Computed values

compound; space group; system; theory; remark; formation enthalpy [eV atom⁻¹]
Ba₂FeNbO₆; P4/mmm; -; PBEsol; not the ground state; -2.64
PdRuSi; P6̄2m; -; vdW-DF-C09; doubtful: it includes the strain energy of another functional's geometry; -0.39
HfSnS₂Se₂; Pm; two-dimensional structure, layer number N = 1; PET-OMAD-S+D3(BJ) (machine-learned potential); -; -0.81
Nb₃As₃IBr₂; Cm; -; LDA; doubtful: it includes the strain energy of another functional's geometry; -0.47
ordered Zr₀.₇₅Ti₀.₂₅O₂; I4̄2m; -; PBEsol; -; -3.44
ordered InAl₀.₅Ga₀.₅S₃; P1; -; PBEsol; -; -0.71
ScAl₂B₅N₈; Cm; -; PBEsol; -; -1.00
ScTaO₄; Pc; -; r2SCAN; doubtful: it includes the strain energy of another functional's geometry; -3.48